First-principles data

| Formula | Symmetry | Case | Functional | Remark | Result |
|---|---|---|---|---|---|
| cubic La₃CSb | Pm-3m | - | LDA (VWN) | - | density of electronic states g(E) within roughly 0.2 eV on either side of the Fermi level 0.766 states/eV per atom |
| tetragonal CdZnO₂ | I4₁/amd | - | LDA | - | density of electronic states g(E) within roughly 0.2 eV on either side of the Fermi level 0.139 states/eV per atom |
| tetragonal molybdenum dioxide | P4₂/mnm | at the lattice parameters of VO₂ | LDA+U | - | density of electronic states g(E) within roughly 0.2 eV on either side of the Fermi level 0.550 states/eV per atom |
| orthorhombic Ni₂AuIn₃ | Cmmm | - | r2SCAN+rVV10 | - | density of electronic states g(E) within roughly 0.2 eV on either side of the Fermi level 0.476 states/eV per atom |
| monoclinic PtMnTe₄ | P2/m | - | rVV10 | not the ground state | density of electronic states g(E) within roughly 0.2 eV on either side of the Fermi level 0.557 states/eV per atom; spin polarisation in the vicinity of the Fermi level -13.69 %; arithmetic mean of the Voigt and Reuss shear moduli 21.06 GPa; isotropic Young's modulus in the Voigt–Reuss–Hill (VRH) scheme 53.97 GPa; maximum local spin moment 3.101 μ_B; ν_VRH 0.281 |
| tetragonal Ti₂Ta₂Ru | I4/mmm | - | SCAN | - | density of electronic states g(E) within roughly 0.2 eV on either side of the Fermi level 1.157 states/eV per atom |
| cubic Sr₂ZrAlO₆ | Fm-3m | - | PBEsol | - | density of electronic states g(E) within roughly 0.2 eV on either side of the Fermi level 0.452 states/eV per atom; arithmetic mean of the Voigt and Reuss shear moduli 87.35 GPa; isotropic Young's modulus in the Voigt–Reuss–Hill (VRH) scheme 222.1 GPa; elastic stiffness constant C11 298.8 GPa; elastic stiffness constant C12 93.24 GPa; elastic stiffness constant C44 78.36 GPa |
| orthorhombic Ni₂AuGa | Cmmm | - | LAK | - | density of electronic states g(E) within roughly 0.2 eV on either side of the Fermi level 0.526 states/eV per atom; Fermi velocity averaged over the Fermi surface 4.322 10⁵ m/s |